Calculated properties

O vacancy near an interface of the HfO2/SiO2/Si(110) stack, amorphous HfO2 side of the first SiO2/HfO2 boundary, interface 2, depth 0.9 Å, site coordinated to 3 Hf
functional: r2SCAN meta-GGA
remark: one site in one model; a lower structure may be missing; the same calculation in HSE06 missed its lab check
(+2/0) charge transition level above the Si VBM: 0.47 eV

an N vacancy near the interface of Si4O5N2 on Si(001), 1.7 Å into the amorphous Si4O5N2 from interface 1, at a site bonded to 3 Si
functional: r2SCAN meta-GGA
remark: one site in one model; a metastable level in HSE06; a lower state of another sort isn't counted; not converged with the cell's size; the same calculation in HSE06 missed its lab check
(0/-1) charge transition level above the Si VBM: 0.04 eV

interstitial H near the interface of SiO2 on Si(001) (model 3), 5.6 Å into the amorphous SiO2 from interface 1, bonded to 1 O at charge +1, bonded to 1 Si at charge -1
functional: HSE06 hybrid DFT
remark: one site in one model; a metastable level; a lower state of another sort isn't counted; its depth differs with its charge; this method missed its lab check
(0/-1) charge transition level above the Si VBM: 0.34 eV
EC − Et (0/-1, Si): 0.78 eV
trap energy ET − EV for the 0/-1 transition, with respect to the a-SiO2 valence band: 4.11 eV
(0/-1) charge transition level below the CBM of amorphous SiO2: 3.36 eV

an N dangling bond (backed by two Si) near the interface of Si3N4 on Si(001), 3.1 Å into the amorphous Si3N4 from interface 1
functional: HISS
remark: one site in one model; one charge is only metastable; the same calculation in HSE06 missed its lab check
(+1/0) charge transition level above the Si VBM: -1.22 eV

an O vacancy with added H near the interface of HfO2 on Si(001), 0.3 Å into the amorphous HfO2 from interface 1, the upper (001) face of Si against HfO2
functional: r2SCAN meta-GGA
remark: one site in one model; one charge is only metastable; the passivant doesn't stay bonded at the defect; its depth differs with its charge; the same calculation in HSE06 missed its lab check
(+1/0) charge transition level above the Si VBM: 1.31 eV
(+1/-1) charge transition level above the Si VBM: 0.85 eV

O vacancy near an interface of the Hf0.5Zr0.5O2/SiO2/Si(001) stack, 0.8 Å into the amorphous SiO2 from interface 3, the second interface of SiO2 with Hf0.5Zr0.5O2, at a site bonded to 1 Hf + 1 Si + 1 Zr
functional: r2SCAN meta-GGA
remark: one site in one model; a metastable level in HSE06; not converged with the cell's size; the same calculation in HSE06 missed its lab check
(+2/+1) charge transition level above the Si VBM: 0.16 eV